Simulation summary

Crystal, Space group, System, experiment, Functional, Remark, Result
TlGaOSe, Pmm2, -, -, MACE-MPA-0 (machine-learned potential), without LO-TO splitting, highest Γ-point phonon frequency 490 cm-1
Zn4SiGe3N8, "P1, no. 1", "ε_[010] = +1.2%, uniaxial", -, r²SCAN, -, cell length a 5.405 Å; unit-cell parameter b 5.498 Å; c-axis lattice parameter 6.313 Å; theoretical density 5.485 g cm⁻³; mean nearest-neighbor separation 1.855 Å; smallest first-neighbour distance of silicon 1.746 Å
Sb2S3, R-3m, -, "Sb2S3 (Pnma): smallest direct gap 1.72 eV (single crystal, optical absorption)", r2SCAN+D3(BJ), -, "computed direct gap Eg,dir 0.351 eV"
Ba2PbSnO6, "Fm-3m, no. 225", 6 GPa, -, HSE, -, computed band gap 1.27 eV